r²SCAN+SOC predicts that AsLaNZn (P6$_{3}$mc) has a density of electronic states g(E) within roughly 0.2 eV on either side of the Fermi level of 0.878 states/eV per atom.

PBEsol gives the (010) surface of ScAgSnS3 (Cmcm) (13.7 Å film) a ⟨d$_{NN}$⟩ of 2.483 Å, a vertical distance between the film's topmost and bottommost nuclei of 11.53 Å and a shortest interatomic distance of 2.362 Å.